{"compound": "orthorhombic BaGeO₃", "method": "DFT-LDA", "remark": "doubtful: it includes the strain energy of another functional's geometry", "formation enthalpy [eV atom⁻¹]": -2.65}